Calculations on In2VO5 (Cmcm) with r²SCAN+U yield a Néel temperature T_N of 7.2 K, a T_MF of 9.7 K, a Θ_CW of 3.2 K, a spin-wave bandwidth of 7.2 meV, a fastest spin-wave speed of 1.6 km s⁻¹ and a minimum magnon velocity v_min of 1.1 km s⁻¹.